When an O atom (bonded to 1 Ga and 2 Zn; 2.49 Å from the defect) at an O vacancy holding one H (charge +1; as H on metal; the missing O was bonded to 2 Ga and 2 Zn; nearest metals Zn at 1.7 Å, Ga at 1.7 Å, Ga at 2.3 Å, Zn at 2.6 Å and Zn at 3.6 Å) in non-crystalline InGaZnO₄ is calculated with DFT-r2SCAN (remark: not checked against measurements; a learned potential made the glass; without the cell's charged background, about 0.2 eV higher per unit of positive charge; with the core hole its sign may differ), the initial-state O 1s binding-energy shift (relative to its element's mean in the defect-free film) is 0.12 eV and the initial-state O 1s binding-energy shift (relative to the same atom without the defect) is -0.26 eV.